First-principles data

hexagonal SiC (4H, P6₃mc) containing 3.8×10²⁰ Sb atoms/cm³ in place of 0.781% of the Si atoms, uncharged dopants in a regular array, each on a hexagonal site next to 4 carbon atoms, r2SCAN lattice as before doping, 3m symmetry at the dopant, SOC ignored | DFT (r2SCAN) (remark: the same calculation in HSE06 missed its lab check; another form is close in energy, and other methods may prefer it) | Fermi energy referenced to the VBM: 2.790 eV | optical (conductivity) effective mass of electrons: 0.402 m_e | unscreened plasma frequency: 1.14 eV
Si3Ge:As (P-4m2, [As] = 2.5×10²⁰ cm⁻³, 0.694% of Si sites), ordered alloy, periodic array of neutral dopants, site beside 2 Si and 2 Ge, at the undoped r2SCAN lattice, site symmetry mm2, no spin-orbit coupling | LAK on r²SCAN geometries (remark: the same calculation in HSE06 missed its lab check; another form is close in energy, and other methods may prefer it; the sampled k-points may miss some valleys) | Fermi energy referenced to the VBM: 1.144 eV | optical (conductivity) effective mass of electrons: 0.453 m_e | unscreened plasma frequency: 0.874 eV